formula; symmetry; theory; remark; Al2S3–Al2Te3 mixing energy (I41md endmembers as reference) [meV per atom]
Al4Te5S; Cm, monoclinic; r2SCAN+D4; doubtful: it includes the strain energy of another functional's geometry; -3.896
Al4TeS5; Imm2, orthorhombic; OFR2; doubtful: it includes the strain energy of another functional's geometry; -18.63